First-principles data

rev-vdW-DF2 predicts that the reaction H2* → 2 H* on Al-terminated θ-CuAl2(001) precovered with 4.8 N(CH3)2 per nm² (surface cell area 1.46 nm²) (remark: this method missed its lab check on clean surfaces' barriers; the surface itself rearranges; the search may have missed a lower arrangement of the layer) has a forward barrier E$_{a}$,fwd, referenced to the adsorbed reactant of 0.90 eV, a reverse activation barrier from the separately adsorbed products of 0.87 eV, an E$_{a}$,app (from the gas-phase reactant) of 0.84 eV and a transition-state destabilisation relative to the clean surface, both energies referenced to the gas (positive = less stable) of 0.26 eV.